Simulation summary

According to PBEsol, AlTaO4 (Pc) has a calculated smallest direct gap of 3.286 eV.
According to PBE, ZrFe6Si6 (Cmmm) (+0.75% uniaxial strain along [1-100]) (remark: doubtful) has a lattice constant a of 4.887 Å, a lattice constant b of 8.549 Å, a lattice constant c of 7.788 Å, a density of 6.072 g/cm³, a mean distance to the nearest neighbour of 2.425 Å and a shortest distance from Fe to its first shell of neighbours of 2.401 Å.
According to PBEsol, La4Pt3O10 (I4/mmm) has a formation energy of -1.99 eV/atom.
According to vdW-DF-cx, MgGeO2 (P4/nmm) (remark: doubtful) has a hole mass (harmonic mean over directions) of 3.016 m_e.
At the PBEsol level, Sc3InAlN5 (I4mm) (+1% biaxial strain in the (110) plane) (remark: doubtful: the gap is so narrow that the bands may be inverted) shows a hole mass (harmonic mean over directions) of 0.339 m_e.
According to PBEsol, Sn4S7Te (R3m) has a volume of 24.3 Å³/atom.
According to r2SCAN, zincblende GaBi (F-43m) has a melting point of 602.6 K.
At the PET-OMat-S (machine-learned potential) level, Li2TaPO6 (P4/m) shows a lowest optical phonon at the zone centre (negative if imaginary) of -532.1 cm⁻¹.